Simulation summary

crystal & symmetry & case & functional & average outward displacement of the defect's nearest neighbors [Å] & maximum host-atom displacement Δr$_{max}$ [Å] \\
\hline
YSc$_2$Al$_3$N$_6$ & Cm & point defect $\mathrm{V_{Al}}^{0}$ (6-fold site), supercell of 24 atoms & DFT-PBE & 0.191 & 0.677 \\
InAlN$_2$ & I-42d & point defect $\mathrm{V_{Al}}^{0}$, supercell of 32 atoms & DFT-PBEsol & 0.254 & 0.255 \\
Mg2Pb2SSe3 & P1 & neutral S vacancy (next to 2 Mg and 4 Pb), 32-atom cell & DFT-r2SCAN & -0.076 & 0.348 \\
AgCuAl & Imm2 & point defect $\mathrm{V_{Cu}}^{0}$, supercell of 27 atoms & DFT-r2SCAN & -0.023 & 0.237 \\
AgCu$_2$Al$_3$ & P2/m & point defect $\mathrm{V_{Ag}}^{0}$, supercell of 36 atoms & DFT-PBEsol & -0.047 & 0.110 \\
demicheleite-(Cl) (BiSCl) & - & point defect $\mathrm{S_{Cl}}^{0}$, supercell of 24 atoms & PBE+D3(BJ) & -0.039 & 0.068 \\
Ta4N4SeS3 & I4mm & neutral S vacancy (next to 4 N, 4 S and 5 Ta), 24-atom cell & DFT-PBEsol & -0.060 & 0.217 \\
Ti$_3$Hf$_2$C$_2$N$_3$ & R3m & point defect $\mathrm{V_{Ti}}^{0}$ (site 3 of 3), supercell of 40 atoms & DFT-PBEsol & 0.076 & 0.093 \\
Zr$_3$Ti$_4$N$_7$ & C2/m & point defect $\mathrm{V_{N}}^{0}$ (site 4 of 4), supercell of 42 atoms & DFT-PBEsol & 0.055 & 0.103 \\
Ba$_2$As$_2$Se$_5$ & P2$_1$ & point defect $\mathrm{V_{As}}^{0}$ (site 4 of 4), supercell of 36 atoms & DFT-PBE & 0.245 & 0.782 \\
WMo$_3$Te$_8$ & P-6m2 & point defect $\mathrm{V_{Te}}^{0}$ (site 1 of 4), supercell of 36 atoms & rVV10 & 0.478 & 1.778 \\
RuIrCo & P3m1 & point defect $\mathrm{Ru_{Co}}^{0}$, supercell of 27 atoms & DFT (LDA) & 0.010 & 0.040 \\
In$_3$Ga$_2$As$_3$Sb$_2$ & Cm & point defect $\mathrm{In_{Sb}}^{0}$ (next to 3 Ga and 1 In), supercell of 30 atoms & DFT-r2SCAN & -0.030 & 0.051 \\
ThTc2Si2 & I4/mmm & neutral Si-on-Tc antisite, under +1.6% of biaxial strain in the (001) plane (on the ordered crystal's own axes), 25-atom cell & DFT-PBEsol & 0.093 & 0.116 \\
Mo$_2$Se$_3$Te & Pmn2$_1$ & point defect $\mathrm{Se_{Mo}}^{0}$ (next to 6 Se), supercell of 24 atoms & PBE+D3(BJ) & 0.199 & 0.568 \\
Ga$_2$Al$_3$Sb$_5$ & R3m & point defect $\mathrm{V_{Sb}}^{0}$ (site 1 of 5), supercell of 30 atoms & DFT-PBE & -0.173 & 0.663 \\
HfSiO$_4$ & I4$_1$/amd & point defect $\mathrm{Si_{Hf}}^{0}$, supercell of 36 atoms & DFT-PBE & -0.002 & 0.341 \\
TiPdSi$_2$ & Pmn2$_1$ & point defect $\mathrm{Ti_{Si}}^{0}$ (next to 4 Pd, 4 Si and 3 Ti), supercell of 32 atoms & DFT-PBEsol & 0.032 & 0.323 \\
InAl$_3$As$_4$ & P-4m2 & point defect $\mathrm{Al_{As}}^{0}$ (next to 2 Al and 2 In), supercell of 32 atoms & DFT-PBE & 0.067 & 0.131 \\
PdNiSi2 & Pmn21 & neutral Si vacancy (site 2 of 2), 32-atom cell & DFT-PBE & -0.002 & 0.167 \\
sulvanite-type Cu$_3$TaSe$_4$ & P-43m & point defect $\mathrm{Cu_{Ta}}^{0}$, supercell of 32 atoms & DFT-r2SCAN & -0.041 & 0.063 \\
SnSi$_4$Ge$_5$ & I-4 & point defect $\mathrm{V_{Ge}}^{0}$ (next to 4 Si), supercell of 40 atoms & DFT-PBEsol & -0.474 & 0.496 \\
SiC$_3$ & R3m & point defect $\mathrm{V_{C}}^{0}$ (next to 4 C), in-plane biaxial strain of -0.75%, (0001) orientation (pseudocubic {111}), 28-atom simulation cell & DFT-PBEsol & 0.227 & 0.347 \\
Al$_7$P$_3$As$_2$Sb$_2$ & R3m & point defect $\mathrm{V_{As}}^{0}$ (site 2 of 2), supercell of 56 atoms & DFT-r2SCAN & -0.317 & 0.526 \\
BiSbTe3 & R3m & neutral Sb vacancy, 35-atom cell & PBE+D3(BJ) & -0.030 & 0.130 \\
Mg2Cl3Br & P3m1 & neutral Cl vacancy (site 3 of 3), 24-atom cell & PBE+D3(BJ) & -0.039 & 0.040 \\
Si & I4$_1$/amd & point defect $\mathrm{V_{Si}}^{0}$, biaxially strained by +1% in the (001) plane, cell of 32 atoms & DFT-PBE & -0.076 & 0.089 \\
Tl2ZnGeSe4 & I-42m & neutral Zn vacancy, 32-atom cell & DFT-PBEsol & 0.227 & 0.431 \\
B2 YRh & Pm-3m & neutral Y vacancy, 32-atom cell & DFT-r2SCAN & 0.090 & 0.191 \\
Hf$_5$CN$_4$ & I4/m & point defect $\mathrm{V_{Hf}}^{0}$ (next to 2 C and 4 N), supercell of 30 atoms & DFT-PBEsol & 0.092 & 0.124 \\
half-Heusler ScNiSb & F-43m & neutral Sc vacancy, 24-atom cell & DFT-r2SCAN & 0.018 & 0.046 \\
Sn$_4$S$_5$Se$_3$ & P1 & point defect $\mathrm{V_{S}}^{0}$ (site 5 of 5), supercell of 24 atoms & PBE+D3(BJ) & 0.020 & 0.714 \\